shorted metal-ferroelectric-metal structure of Pca2_1 Hf0.5Zr0.5O2(001) with W(110) as top and bottom electrodes, 8 cation planes thick, ordered alloy, bcc W strained to fit the film, abrupt single-domain model, polarization counted from cubic fluorite, with 1/2 O removed and 1/2 N added for each outermost cation at its top interface, polarized away from the top interface by PBEsol on r²SCAN+rVV10 geometries (remark: not checked against measurements; includes any change in the interface's reconstruction) → energy change from the stoichiometric interface (relative to O2 and N2 at 0 K, uncorrected) 1.82 eV per O replaced